DFT results

formula; case; method; remark; result
Mo(NH)I* dissociation to Mo(NH)* and I* on the Mo/N termination of β-Mo2N(001); -; RPBE//rev-vdW-DF2; the program warned about an electronic state; activation barrier from the adsorbed reactant 0.54 eV
reaction RuCp2* → Ru(Cp)* + (Cp)* on Ru(0001) precovered with 10.1 O per nm²; 1.59 nm² of surface per periodic cell; optB88-vdW//rev-vdW-DF2; "the same calculation in rev-vdW-DF2 missed its lab check on clean surfaces' barriers; includes a transfer of charge that depends on the cell, and is probably overstated; DFT didn't follow the whole path"; activation barrier from the adsorbed reactant 1.81 eV
loss of one H atom from adsorbed SiH3 to the Mo(321) surface, leaving SiH2* and H*; -; r2SCAN+rVV10//rev-vdW-DF2; the same calculation in rev-vdW-DF2 missed its lab check; activation barrier from the adsorbed reactant 0.09 eV
CH3CO* → CH3C* + O* on Rh(111) at a CH3C precoverage of 6.0 nm⁻²; 1.01 nm² of surface per periodic cell; rev-vdW-DF2; this method missed its lab check on clean surfaces' barriers; "activation barrier from the adsorbed reactant 1.68 eV; reverse activation barrier from the separately adsorbed products 1.67 eV; energy of the transition state less that on the clean surface, both relative to the gas 0.63 eV"
dissociation of adsorbed CH3C(CH2)CH3 into adsorbed CH3C(CH2)CH2 and H on the N/Ti-terminated TiN(100) surface; -; rev-vdW-DF2; this method missed its lab check; "activation barrier from the adsorbed reactant 1.15 eV; energy of the transition state relative to the gas-phase reactant 0.51 eV"
I atom transfer from adsorbed SiH3I to the Si-terminated (112) surface of tetragonal WSi2, leaving SiH3*; -; r2SCAN+rVV10//rev-vdW-DF2; the same calculation in rev-vdW-DF2 missed its lab check; "activation barrier from the adsorbed reactant 0.15 eV; energy of the transition state relative to the gas-phase reactant -0.37 eV"
dissociation of adsorbed SiH2I into adsorbed SiH2 and I on the Ni/Si-terminated NiSi(111) surface; -; rev-vdW-DF2; this method missed its lab check; activation barrier from the adsorbed reactant 0.18 eV
the reaction SiH3N(CH3)2* → N(CH3)2* + SiH3* on Si-terminated C49-TiSi2(021) (axes a < c < b); -; RPBE//rev-vdW-DF2; "the surface itself rearranges; the barrier may be too low, as DFT didn't follow the whole path"; "activation barrier from the adsorbed reactant 0.57 eV; energy of the transition state relative to the gas-phase reactant 0.55 eV"
dissociation of adsorbed COH into adsorbed CO and H on the Al/Ni-terminated NiAl(110) surface; -; r2SCAN+rVV10//rev-vdW-DF2; the same calculation in rev-vdW-DF2 missed its lab check; activation barrier from the adsorbed reactant 0.95 eV
reaction Al(N(CH3)2)I2* → AlI2* + N(CH3)2* on Al-terminated θ-CuAl2(001); -; optB88-vdW//rev-vdW-DF2; the same calculation in rev-vdW-DF2 missed its lab check; "activation barrier from the adsorbed reactant 0.88 eV; energy of the transition state relative to the gas-phase reactant -1.62 eV"
surface decomposition of SiH2F* to SiHF* + H* on the Si termination of NiSi2(111); -; rev-vdW-DF2; this method missed its lab check; activation barrier from the adsorbed reactant 0.67 eV
formation of Al(N(CH3)2)2* and N(CH3)2* from Al(N(CH3)2)3* on the RhAl(110) slab with both Al and Rh in the terminating layer; -; RPBE//rev-vdW-DF2; -; "activation barrier from the adsorbed reactant 0.45 eV; energy of the transition state relative to the gas-phase reactant -0.38 eV"
surface reaction MoO2I2(a) → MoO2I(a) + I(a) on the Si termination of hexagonal MoSi2(10-11); -; rev-vdW-DF2; "this method missed its lab check; it probably has a faster way to split"; "activation barrier from the adsorbed reactant 0.05 eV; energy of the transition state relative to the gas-phase reactant -3.57 eV"
reaction Ru(CH3C(O)CC(CH3)O)(acac)2* → Ru(acac)2* + CH3C(O)CC(CH3)O* on Al-terminated RuAl(100); acac: acetylacetonate; optB88-vdW//rev-vdW-DF2; "the same calculation in rev-vdW-DF2 missed its lab check; close to its periodic image, so may depend on the cell's size"; activation barrier from the adsorbed reactant 0.95 eV
loss of one H atom from adsorbed CH3CHCHC to the Ir(111) surface, leaving CH2CHCHC* and H*; -; rev-vdW-DF2; this method missed its lab check; activation barrier from the adsorbed reactant 0.66 eV
Ti(CH3)2Cl2* → Ti(CH3)Cl2* + CH3* on Al-terminated Al3Ti(110); -; r2SCAN+rVV10//rev-vdW-DF2; "the same calculation in rev-vdW-DF2 missed its lab check; the saddle has no imaginary mode on a rigid slab"; activation barrier from the adsorbed reactant 0.58 eV